First-principles data

At the r2SCAN+rVV10 level, R-3m NaN3(01-12) on P3221 SiO2(10-10) shows a shortest nearest-neighbour distance across the interface of 1.78 Å. According to r2SCAN+rVV10, Pm-3m FeRh(100) on Pnma AlO2H(100) has a shortest nearest-neighbour distance across the interface of 2.36 Å and an interface dipole of 1.26 eV. According to r2SCAN+rVV10, a hexagonal ZnO(11-20)/cubic Cu<sub>3</sub>VS<sub>4</sub>(100) stack has a shortest nearest-neighbour distance across the interface of 1.88 Å. According to r2SCAN+rVV10, a bcc K(100)/orthorhombic Bi<sub>2</sub>GeO<sub>5</sub>(100) stack has a shortest nearest-neighbour distance across the interface of 2.49 Å and an interface dipole of -2.99 eV. According to r2SCAN+rVV10, a fcc Cu(100)/orthorhombic Bi<sub>2</sub>TeO<sub>6</sub>(010) stack has a shortest nearest-neighbour distance across the interface of 1.96 Å and an interface dipole of -0.109 eV. At the r2SCAN+rVV10 level, a tetragonal TaMoN(001)/orthorhombic Sc<sub>2</sub>Se<sub>3</sub>(001) stack shows a shortest nearest-neighbour distance across the interface of 2.33 Å and an interface dipole of -1.68 eV. According to r2SCAN+rVV10, a cubic ScPt<sub>3</sub>(100)/cubic CoAl<sub>2</sub>O<sub>4</sub>(100) stack has a shortest nearest-neighbour distance across the interface of 1.93 Å and an interface dipole of -1.23 eV. At the r2SCAN+rVV10 level, a hexagonal Tm(0001)/tetragonal MgF<sub>2</sub>(100) stack shows a shortest nearest-neighbour distance across the interface of 2.18 Å and an interface dipole of -0.628 eV.